Computed values

TaP2 (I4/mmm) was studied in PBE, where its heat of formation equals -0.50 eV per atom.
Within MACE-MPA-0 (machine-learned potential), Hf3Ta3Ti2 (Pmmm) (superlattice with 1/1 periodicity) (remark: doubtful: it relaxed to a cell whose proportions differ from the given one's by over 8%) is found to have a heat of formation of 0.13 eV per atom.
AlInGa2N2As2 (Pm) (1 + 1 superlattice) was studied in PBE+D3+SOC, where its average DOS within approximately ±0.4 eV of the Fermi level equals 0.120 states/eV per atom.
An ultrathin sheet of Cr2S2Se (bilayer, 0° twist, S atop S) was studied in PBE+D3(BJ), where its net magnetization equals 0.89 μB/atom.